DFT results

With PBEsol on HSE06 geometries, we obtain for a C interstitial defect (C_i) in α-quartz SiO2 (charge -1, spin 1/2, about C1 symmetry, nucleus: O with 1 C at 1.33 Å and 1 Si at 1.84 Å, part of the defect, 1.33 Å from the atom with the most spin) (remark: the sign means little, as η is near 1) an oxygen-17 quadrupole coupling constant (QCC) of -8.80 MHz.
With r2SCAN on HSE06 geometries, we obtain for a Ta interstitial defect (Ta_i) in monoclinic HfO2 (charge -2, spin 1/2, about C1 symmetry, nucleus: O with 4 Hf at 2.16 to 2.25 Å, 3.06 Å from the atom with the most spin) (remark: this charge is never the stable one) an oxygen-17 quadrupole coupling constant (QCC) of -0.65 MHz and an integrated spin magnetization in the atom's Voronoi volume of 0.090 electrons.
With r2SCAN on HSE06 geometries, we obtain for a Cu dopant on an Al site (CuAl) in corundum (Al2O3) (charge 0, spin 1, about C3 symmetry, nucleus: O with 3 Al at 1.84 to 1.95 Å and 1 Cu at 1.93 Å, 1.93 Å from the atom with the most spin, mean of 3 alike) an oxygen-17 quadrupole coupling constant (QCC) of -3.54 MHz and an integrated spin magnetization in the atom's Voronoi volume of 0.145 electrons.
With hybrid DFT (HSE06), we obtain for the Ga vacancy adjacent to a H interstitial defect (V_Ga–H_i) in InGaZnO4 (space group P2/m, No. 10) (Ga and Zn ordered in rows, charge -1, spin 1/2, about C1 symmetry, nucleus: O with 2 Ga at 1.89 to 2.18 Å and 2 Zn at 1.98 to 1.99 Å, 2.55 Å from the atom with the most spin) (remark: this charge is never the stable one; the sign means little, as η is near 1) an oxygen-17 quadrupole coupling constant (QCC) of 2.94 MHz and an EFG asymmetry parameter η of 0.99.